Calculated properties

[transition-state theory on PBEsol with r2SCAN+rVV10's prefactor] isolated Cr atom adsorbed at the B-type ledge of Ir(111) (triangular microfacet geometry) (remark: the same calculation in r2SCAN+rVV10 missed its lab check on barriers; the prefactor is assumed, and may be tenfold off): per-path rate constant for interlayer exchange down the step at 25 °C = 9.1 s⁻¹, per-path rate constant for interlayer exchange down the step at 100 °C = 1800 s⁻¹, per-path rate constant for interlayer exchange down the step at 250 °C = 740000 s⁻¹, per-path rate constant for interlayer exchange down the step at 400 °C = 2.1e+07 s⁻¹